HfLiRbSe3 in Cmcm, No. 63
functional: r²SCAN+rVV10
formation energy: -1.56 eV per atom

Ga3Re in Cmmm, No. 65
functional: r2SCAN
formation energy: 0.02 eV per atom